We ran DFT (PBEsol) on a Li-for-Co substitution in γ′-TiCo₃ (1 in 24) and found that its energy of substitution is 0.93 eV.

When an In-for-Sn substitution (site 2 of 3) in VSn₃S₆Se₂ (space group #10) (1 in 6) is calculated with HSE06+D3(BJ) (remark: doubtful: it includes the strain energy of another functional's geometry), the energy of substitution is 0.47 eV.

We ran r²SCAN+D3(BJ)+SOC on a vanadium-for-Ti substitution in L12 TiIr₃ (1 in 8) and found that its energy of substitution is 0.91 eV.

We ran MACE-MPA-0 (machine-learned potential) on a Be-for-Li substitution in LiO₈ (space group #2) (1 in 4) (remark: doubtful: it includes the strain energy of another functional's geometry) and found that its energy of substitution is -0.30 eV.

We ran PET-OMat-S (machine-learned potential) on Ge substituting for As in HfTiAsP (space group P-3m1) (1 in 8) and found that its energy of substitution is 0.96 eV.

We ran PET-OMat-S (machine-learned potential) on a Mo-for-vanadium substitution in BaV₂P₂ (space group #139) (1 in 10) and found that its energy of substitution is 0.33 eV.

When a Ni-for-Ir substitution in Sr₂CaLaIr (space group #123) (1 in 6) is calculated with DFT (PBEsol), the energy of substitution is 0.75 eV.

We ran mBEEF on a Pb-for-Mg substitution (next to 9 In and 3 Mg) in Mg₄In₃ (space group #176) (1 in 16) (remark: doubtful: it includes the strain energy of another functional's geometry) and found that its energy of substitution is 0.49 eV.